Calculations on In substituting for Ca in CaAgRhH6 (F-43m) (1 in 8) with r²SCAN yield a unit-cell edge length a of 7.036 Å, an average distance from the impurity site to the 12 nearest atoms of 2.510 Å and an atomic volume change ΔΩ/Ω0 of 1.043 %. Calculations on Sb substituting for Ge in YRu2Ge2 (I4/mmm) (1 in 10) with r²SCAN yield a unit-cell edge length a of 4.261 Å, a lattice constant c of 9.897 Å, an average distance from the impurity site to the 5 nearest atoms of 2.565 Å and an atomic volume change ΔΩ/Ω0 of 1.836 %.